Computed values

Ag2InBS4 (I-4, #82) / DD-RSH-CAM / theoretical DD-RSH-CAM band gap: 2.56 eV
Zr3GeO8 (I-42m) / DD-RSH-CAM / theoretical DD-RSH-CAM band gap: 6.74 eV
K3AlF6 (Fm-3m) / DD-RSH-CAM / theoretical DD-RSH-CAM band gap: 13.52 eV
Zn2GeSiN4 (P21, #4) / DD-RSH-CAM / theoretical DD-RSH-CAM band gap: 4.84 eV
InSiS3 (P-31m, #162) / DD-RSH-CAM / theoretical DD-RSH-CAM band gap: 2.47 eV